DFT-r2SCAN gives Ra2PuN3 in Cmcm an electric field gradient (EFG) Vzz at radium nuclei of 25.6 ×10²¹ V/m² and a (Vxx − Vyy)/Vzz at the Ra site of 0.97.
r2SCAN+rVV10 predicts that Tl2MnSb2Se6 in C2/m has an electric field gradient (EFG) Vzz at thallium nuclei of -9.43 ×10²¹ V/m², a (Vxx − Vyy)/Vzz at the Tl site of 0.34, an electric field gradient (EFG) Vzz at manganese nuclei of 0.38 ×10²¹ V/m², a (Vxx − Vyy)/Vzz at the Mn site of 0.86, an absolute value of the nuclear quadrupole coupling constant of manganese of 3.05 MHz and a highest-frequency Mn NQR line of 0.826 MHz.
DFT-r2SCAN gives Cs3PaF8 in C2/c an electric field gradient (EFG) Vzz at protactinium nuclei of 40.3 ×10²¹ V/m² and a (Vxx − Vyy)/Vzz at the Pa site of 0.33.
DFT-r2SCAN predicts that Mg8AgAu2 in Immm has an electric field gradient (EFG) Vzz at silver nuclei of 5.57 ×10²¹ V/m² and a (Vxx − Vyy)/Vzz at the Ag site of 0.92.
DFT-r2SCAN predicts that Ta4GeB in P4/mcc has an electric field gradient (EFG) Vzz at tantalum nuclei of 10.5 ×10²¹ V/m², a (Vxx − Vyy)/Vzz at the Ta site of 0.18, an absolute value of the nuclear quadrupole coupling constant of tantalum of 804 MHz, a highest-frequency Ta NQR line of 172 MHz, an electric field gradient (EFG) Vzz at germanium nuclei of 12.0 ×10²¹ V/m² and a (Vxx − Vyy)/Vzz at the Ge site of 0.00.
r2SCAN+rVV10 predicts that C11H13CuN5O4 in P-1 has an electric field gradient (EFG) Vzz at copper nuclei of -17.2 ×10²¹ V/m², a (Vxx − Vyy)/Vzz at the Cu site of 0.02, an absolute value of the nuclear quadrupole coupling constant of copper of 91.7 MHz and a highest-frequency Cu NQR line of 45.8 MHz.
DFT-r2SCAN predicts that Tl2YbP4O12 in I-4 has an electric field gradient (EFG) Vzz at thallium nuclei of 8.47 ×10²¹ V/m², a (Vxx − Vyy)/Vzz at the Tl site of 0.33, an electric field gradient (EFG) Vzz at phosphorus nuclei of -8.18 ×10²¹ V/m² and a (Vxx − Vyy)/Vzz at the P site of 0.56.
DFT-r2SCAN predicts that IrCuSn2 in P-3m1 has an electric field gradient (EFG) Vzz at copper nuclei of -6.42 ×10²¹ V/m², a (Vxx − Vyy)/Vzz at the Cu site of 0.00, an absolute value of the nuclear quadrupole coupling constant of copper of 34.1 MHz, a highest-frequency Cu NQR line of 17.1 MHz, an electric field gradient (EFG) Vzz at tin nuclei of 9.96 ×10²¹ V/m² and a (Vxx − Vyy)/Vzz at the Sn site of 0.00.
DFT-r2SCAN predicts that Sc3RhPdGa3Ge in P-6 has an electric field gradient (EFG) Vzz at scandium nuclei of -0.64 ×10²¹ V/m², a (Vxx − Vyy)/Vzz at the Sc site of 0.34, an absolute value of the nuclear quadrupole coupling constant of scandium of 3.43 MHz, a highest-frequency Sc NQR line of 0.726 MHz, an electric field gradient (EFG) Vzz at rhodium nuclei of 4.75 ×10²¹ V/m² and a (Vxx − Vyy)/Vzz at the Rh site of 0.00.
DFT-r2SCAN predicts that Hf2CuSi in P2_1/m has an electric field gradient (EFG) Vzz at copper nuclei of 1.32 ×10²¹ V/m², a (Vxx − Vyy)/Vzz at the Cu site of 0.68, an absolute value of the nuclear quadrupole coupling constant of copper of 7.00 MHz, a highest-frequency Cu NQR line of 3.76 MHz, an electric field gradient (EFG) Vzz at silicon nuclei of -0.24 ×10²¹ V/m² and a (Vxx − Vyy)/Vzz at the Si site of 0.33.
DFT-r2SCAN predicts that Ba2InGe in P2_1/m has an electric field gradient (EFG) Vzz at indium nuclei of -6.21 ×10²¹ V/m², a (Vxx − Vyy)/Vzz at the In site of 0.10, an absolute value of the nuclear quadrupole coupling constant of indium of 116 MHz, a highest-frequency In NQR line of 19.3 MHz, an electric field gradient (EFG) Vzz at germanium nuclei of -5.67 ×10²¹ V/m² and a (Vxx − Vyy)/Vzz at the Ge site of 0.44.
DFT-r2SCAN gives Sc4PdZn3 in P4/mmm an electric field gradient (EFG) Vzz at palladium nuclei of -2.34 ×10²¹ V/m², a (Vxx − Vyy)/Vzz at the Pd site of 0.00, an absolute value of the nuclear quadrupole coupling constant of palladium of 37.4 MHz and a highest-frequency Pd NQR line of 11.2 MHz.